First-principles data

Within r²SCAN, KVO2(TeO4)·H2O (P21/c) is found to have a lattice thermal conductivity in its best direction at 300 K by the Boltzmann equation in r2SCAN of 1.48 W/(m K).
CaUPt2Ge2 (Imm2) was studied in r²SCAN, where its net moment equals 0.0 μB per atom.
The (20-21) surface of Ca5CuSi3 (P63/mcm) was studied in r²SCAN (remark: perhaps lowered by a distortion), where its surface energy equals 0.5 J/m².
Within G0W0 from r2SCAN, ecandrewsite (ZnTiO3) (start: r²SCAN) is found to have a least direct gap by G0W0 from r2SCAN of 5.14 eV and an excess of the least direct gap over the band gap by G0W0 from r2SCAN of 0.02 eV. Experiment gives ZnTiO3 (R-3) a band gap of 3.1 eV.
The (110) surface of Zr3In (Pm-3m) was studied in r2SCAN+rVV10, where its surface energy equals 2.1 J/m².
Within Boltzmann equation in r2SCAN, Zr3Al2O (P4132) (remark: without scattering by electrons; metallic, and in good metals electrons carry most of the heat; the lattice part leaves out scattering by electrons, so may be too high) is found to have a ratio of the best direction's lattice thermal conductivity to the worst's at 300 K by the Boltzmann equation in r2SCAN of 1.00, a lattice thermal conductivity in its worst direction at 300 K by the Boltzmann equation in r2SCAN of 9.90 W/(m K) and a mean lattice thermal conductivity in r2SCAN at 300 K of 9.9 W/(m K).
Within HSE06, Ag2CuCoO4 (P2/m) is found to have a calculated band gap of 1.4 eV.
SbAsSe3 (Pnma) (carriers: holes) was studied in HSE06 with spin-orbit coupling where it matters, averaged at 300 K, over all directions, where its mean hole mass in HSE06 equals 0.90 mₑ.